{"compound": "cubic CdIn2S4", "space_group": "No. 227", "system": "on the r2SCAN structure", "method": "r2SCANh", "theoretical min. direct gap [eV]": 2.46, "expt.": "smallest direct gap = 2.62 eV (300 K, absorption)"}
{"compound": "cubic TmZn", "space_group": "No. 221", "method": "SCAN", "a-axis length [Å]": 3.472, "expt.": "a = 3.515 Å (CsCl type, X-ray powder diffraction)"}